DFT-HSE06 gives ZnCd2Se3 (space group P3m1) (-3% uniaxial strain along [0001]) a lowest optical phonon at the zone centre (negative if imaginary) of 23.71 cm⁻¹.
DFT-PBEsol gives CaPd2AsP3 (space group Imm2) (+2.4% biaxial strain in the (001) plane) a volume of 20.1 Å³/atom.
DFT-PBEsol predicts that half-Heusler DyPtBi has a volume of 24.7 Å³/atom.
DFT-HSE06 gives Ga4N2PAs (space group R3m) a density of states within about 0.2 eV of the Fermi level of 0.058 states/eV per atom.
r2SCAN+rVV10 predicts that Sr2CoZnO2Se2 (space group P3m1) (-1% uniaxial strain along [11-20]) (remark: not the ground state) has a volume of 20.0 Å³/atom.
BEEF-vdW gives Zr2Pd4ZnAl (space group P-3m1) an energy of formation of -0.67 eV/atom.
DFT-r2SCAN gives BaMg7O8 (space group P-6m2) a volume of 11.1 Å³/atom.
DFT-HSE06 predicts that V2Ni2PtPd (space group Pmm2) ((100) biaxial strain, ε = -1.5%) has a volume of 12.5 Å³/atom.
MACE-MPA-0 (machine-learned potential) gives La4Au2O (space group I4/mmm) an elastic constant C44 of 23.14 GPa, a Poisson's ratio (Hill average) of 0.346, a longitudinal speed of sound in a polycrystal of 3.493 km/s, a transverse speed of sound in a polycrystal of 1.694 km/s and an elastic Debye temperature of 188.5 K.
DFT-PBEsol gives GePbCSn (space group P-4m2) a theoretical band gap of 0.00 eV.
BLYP predicts that Li2B (space group R-3m) has a theoretical band gap of 0.00 eV.
PET-OMAD-S+D3(BJ) (machine-learned potential) gives In2Ga2AlP5 (space group Imm2) an elastic Debye temperature of 352.9 K.
PBEsol+D3(BJ) gives GaAlB2P4 (space group Amm2) ((001) biaxial strain, ε = -3%) an energy relative to the unstrained cell of 20.59 meV/atom and a mean in-plane stress, positive in tension of -7.285 GPa.
DFT (LDA) predicts that CrB-type YSi (ε_[010] = -4.5%, uniaxial) has a lowest optical phonon at the zone centre (negative if imaginary) of 159.4 cm⁻¹.
r2SCAN+D3(BJ)-ATM predicts that CdZn2In2O6 (space group R3m) (+1.5% biaxial strain in the (11-20) plane) has a volume of 13.5 Å³/atom.
r2SCAN+rVV10 predicts that MoWTe4 (space group P-6m2) (superlattice with 1/1 periodicity) (remark: doubtful) has a lattice thermal conductivity along the c axis at 300 K of 1.665 W/(m K).
HISS predicts that CdMg3S2Te2 (space group Pm) ((001) biaxial strain, ε = -0.75%) has a theoretical smallest direct gap of 2.191 eV.
rVV10 predicts that InSb3STe2Se3 (space group Cm) has an energy of formation of -0.27 eV/atom.
PET-OMat-S (machine-learned potential) predicts that TaAu (space group Cmcm) has a lowest optical phonon at the zone centre (negative if imaginary) of 54.90 cm⁻¹.
DFT-HSE06 predicts that Sb3O4I (space group P4/mmm) has a mean electron mass of 0.22 m_e.
LDA+U gives CsNaCdS2 (space group I-4m2) a static permittivity of 10.7.
HSE12s gives W2SeS2Te (space group Cm) (ε_[001] = +1%, uniaxial) a theoretical smallest direct gap of 0.812 eV.
Stillinger-Weber (force field) predicts that Zn4SSeTe2 (space group I-42m) has a bulk modulus of 82 GPa.
DFT-HSE06 predicts that W3Fe (space group Fm-3m) (remark: not the ground state) has an energy of formation of 0.24 eV/atom.